Simulation summary

r²SCAN+rVV10 gives MoCu2Br6 [R-3, #148] a density of 5.251 g/cm³, a mean distance to the nearest neighbour of 2.601 Å, a lattice constant a of 6.472 Å, a lattice constant c of 18.37 Å and a mean distance from the Cu site to its 6 nearest neighbours of 2.620 Å. r²SCAN predicts that Fe2Sr2OSe2F2 [I4/mmm, #139] (external pressure of 12 GPa) has a lowest optical phonon at the zone centre (negative if imaginary) of 106.9 cm⁻¹. r²SCAN predicts that Ag2ZnSiS2TeSe [Cm] has an electron effective mass of 0.16 electron masses. GGA-PBEsol predicts that Zn3PtSc3Si2 [P-62m, #189] has a density of states within about 0.2 eV of the Fermi level of 0.411 states/eV per atom, a shear modulus (Hill average) of 57.97 GPa, a Young's modulus (Hill average) of 149.0 GPa, an elastic constant C11 of 179.7 GPa, an elastic constant C12 of 51.57 GPa and an elastic constant C13 of 105.6 GPa. optPBE-vdW predicts that Ba4Ge3O10 [I4/mmm] (+0.75% uniaxial strain along [110]) has a computed band gap of 0.2 eV. rVV10 predicts that SnSi3S4Te4 [P1, #1] has a volume of 30 Å³ per atom. GGA-PBEsol gives IrMoGe [Imma, #74] a bulk modulus of 250 GPa. MACE-MPA-0 (machine-learned potential) predicts that barium yttrium tantalate (Ba2YTaO6) [C2/m, #12] has a formation energy of -3.3 eV per atom. GGA-PBEsol gives AlNiMoTi [F-43m, #216] a lowest optical phonon at the zone centre (negative if imaginary) of 182.6 cm⁻¹, an electron-phonon coupling constant λ of 0.860 and an electrons' mean free path at 300 K of 1.638 nm. r²SCAN gives Ge3Sn6C [R3m, #160] (external pressure of 1.5 GPa) a lowest optical phonon at the zone centre (negative if imaginary) of 26.66 cm⁻¹. OFR2 predicts that Lu3Zr2N4 [P-3m1] has a density of states within about 0.2 eV of the Fermi level of 0.380 states/eV per atom. HSE gives CaSF [C2/m, #12] (in the unit cell of BaSF) a mean distance to the nearest neighbour of 2.358 Å and a mean distance from the Ca site to its 4 nearest neighbours of 2.496 Å.